We ran r²SCAN on the (310) surface of Ta3SiN4 (Pm-3m) (ending in Ta2N2 over TaSiN2 and, on the other side, ending in TaSiN2 over Ta2N2) and found that its isotropic part of the mean tensile surface stress is 4.7 N/m.
When the (001) surface of Li(O2)4 (P2/m) (ending in 2 O over 2 O and, on the other side, ending in 2 O over Li) is calculated with r2SCAN+rVV10, the isotropic part of the mean tensile surface stress is 0.4 N/m.
When a (001)-oriented surface of triclinic MgRu2O8 (P1) (outermost layer O, subsurface O and Ru) is calculated with r2SCAN+rVV10, the isotropic part of the mean tensile surface stress is 0.0 N/m.
When a (221)-oriented surface of cubic LaCuO3 (outermost layer Cu0.5O0.5 (out of CuO2), subsurface half a layer of LaO, CuO1.5 (out of CuO2) and LaO and, on the other side, outermost layer 0.5 O (out of CuO2), subsurface half a layer of LaO, Cu0.5O1.5 (out of CuO2) and LaO) is calculated with r²SCAN, the isotropic part of the mean tensile surface stress is 0.5 N/m.
When a (201)-oriented surface of orthorhombic Y3SeO7 (C222_1) (outermost layer O, subsurface O (out of 3 O), Y, O and Se and, on the other side, outermost layer O, subsurface 2 O (out of 3 O), Y, O and Se) is calculated with r²SCAN, the isotropic part of the mean tensile surface stress is 0.1 N/m.
We ran r2SCAN+rVV10 on the (001) surface of As2O3 (P21) (ending in As over O, AsO and O) and found that its isotropic part of the mean tensile surface stress is 0.0 N/m.